Compound; Symmetry; Case; Theory; Band gap of the r2SCAN starting point for G0W0 [eV]
RbKAgO(NO3); P2, no. 3; -; derived from DFT (r2SCAN); 1.08
Li4ZrO3(O2); C2/m; start: r²SCAN; derived from DFT (r2SCAN); 3.32
KFeSiO4; P63; start: r²SCAN; DFT (r2SCAN); 2.70
CsTaS4; Cm, no. 8; start: r²SCAN; derived from DFT (r2SCAN); 1.57